DFT results

* a-SiO2 (4.1 OH/nm²), reaction O-H* + MoCp2H2 → O-MoH(C5H5)2* + H2 (MoCp2H2 = bis(cyclopentadienyl)dihydridomolybdenum), 1.45 nm² cell: rev-vdW-DF2//r2SCAN+rVV10 (remark: r2SCAN+rVV10 missed its lab check on barriers; a higher saddle may lie on the way; one patch of a glass that a learned potential made; the adsorbed and transition states count from slightly different forms of the surface; the reference surface relaxed to a lower form; the slab has a lower form; the surface rearranged as it relaxed) ΔE‡ (from the adsorbed state) 1.37 eV